| Crystal | Space group | System | Method | Remark | Result |
|---|---|---|---|---|---|
| rhombohedral Mn4Co3 | #148 | neutral antisite Co on the Mn sublattice (next to 8 Mn), cobalt-rich, 28 atoms/cell | SevenNet-0 (machine-learned potential) | - | energy of formation 0.2 eV |
| tetragonal LaZnSi | #119 | neutral missing La atom (next to 8 Si and 4 Zn), 30 atoms per supercell, pure elements as reference | hybrid DFT (HSE06) | doubtful: it includes the strain energy of another functional's geometry | energy of formation 4.6 eV |
| tetragonal NpS2 | #129 | Sb dopant on a S site (5-fold site), doped with 6.25% antimony | OFR2 | - | mean density of states in a window of roughly ±0.4 eV centred on EF 1.198 states/eV per atom; electron spin polarization in an energy window around EF 69.26 %; total spin moment per cell 26.55 Bohr magnetons; largest atomic spin magnetic moment 3.467 Bohr magnetons |
| orthorhombic GeO2 | #62 | (001)-oriented surface, t_film = 12.2 Å | r2SCAN+rVV10 | doubtful: it includes the strain energy of another functional's geometry | specific surface energy 1.7 J/m² |
| tetragonal ZrPd2Cu | #139 | (100)-oriented surface, t_film = 5.9 Å | BEEF-vdW | - | mean density of states in a window of roughly ±0.2 eV centred on EF 1.116 states/eV per atom |
| trigonal Ti3Ta4NbC4 | #156 | Zr dopant on a Nb site, on 1 of 4 sublattice sites | DFT (r2SCAN) | - | lattice parameter a 3.098 Å; unit cell dimension c 19.77 Å; mean dopant-site bond length (CN = 3) 2.275 Å; relative change in volume per atom 0.654 % |
| trigonal Nb2CuCS2 | #156 | Sn dopant on a Nb site (3-fold site), on 1 of 8 sublattice sites | r2SCAN+SOC | - | substitution energy E_sub 5.0 eV |
| MgSc2Ge2 | P4/mbm | - | r2SCAN+SOC | - | mean density of states in a window of roughly ±0.4 eV centred on EF 0.324 states/eV per atom |